According to r2SCAN meta-GGA, Ge2ZrHfO6 in Amm2, No. 38 has an electron effective mass of 0.56 m₀.
At the r2SCAN meta-GGA level, Li2BiSbO4 in Pmma shows an electron effective mass of 0.29 m₀.